DFT results

crystal  space group  method  remark  result
AgKCl2  P-4m2  PBEsol  doubtful: the gap is so narrow that the bands may be crossed or inverted  calculated direct band gap 1.768 eV
LaKSe2  P63/mmc  BEEF-vdW  -  CBM effective mass 1.01 mₑ